[DFT (PBEsol)] Bi2 Ga2 In1 P1 [I-4m2, tetragonal]: lattice parameter a = 4.318 Å, lattice constant c = 18.82 Å, mass density = 6.656 g/cm3, average distance from each atom to its closest neighbor = 2.617 Å, shortest Ga–neighbor distance in the first coordination shell = 2.482 Å, longest Ga bond length in the first coordination shell = 2.705 Å
[vdW-DF2] ordered Hf0.5Zr0.5O2 [P-4m2, tetragonal], +2% uniaxial strain along [110] (remark: doubtful): hole effective mass (harmonic mean over directions) = 1.557 m₀
[hybrid DFT (HSE06)] InAlSb2 [P3m1], +2% uniaxial strain along [11-20]: computed band-gap energy = 0.8 eV
[TPSS] C1 Ge1 [R-3m, rhombohedral] (remark: doubtful: it includes the strain energy of another functional's geometry): E_f = 0.5 eV/atom